DFT results

When triclinic C18H16Cl2N4Pd [P-1] is calculated with r2SCAN+rVV10, the calculated energy band gap is 2.76 eV.

We ran r2SCAN meta-GGA on tetragonal Sc4MoSi3 [I4/mcm] and found that its calculated energy band gap is 0.00 eV.